{"formula": "freestanding (101)-oriented Hf0.5Zr0.5O2 thin film 8 cation layers thick, cut from the ferroelectric orthorhombic Pca2_1 phase", "case": "c as the polar axis, Hf layers alternating with Zr layers, each surface carrying 1 adsorbed H2O per 37 Å²", "xc": "r2SCAN+rVV10", "remark": "not checked against measurements; it may have no barrier to the lower form; only metastable", "effective coordination number in cation layer 7 (counted from the polarization's positive face)": 6.1, "effective coordination number in cation layer 8 (counted from the polarization's positive face)": 5.6}
{"formula": "freestanding (001)-oriented ZrO2 thin film 12 cation layers thick, cut from the ferroelectric orthorhombic Pca2_1 phase", "case": "polar axis [001], adsorbed species: OH⁻ (positive face) and H⁺ (negative face), 1 each per 27 Å²", "xc": "r2SCAN+rVV10", "remark": "not checked against measurements", "effective coordination number in cation layer 7 (counted from the polarization's positive face)": 6.8, "effective coordination number in cation layer 8 (counted from the polarization's positive face)": 6.8, "effective coordination number in cation layer 9 (counted from the polarization's positive face)": 6.8, "effective coordination number in cation layer 10 (counted from the polarization's positive face)": 6.8, "effective coordination number in cation layer 11 (counted from the polarization's positive face)": 6.6, "effective coordination number in cation layer 12 (counted from the polarization's positive face)": 5.7}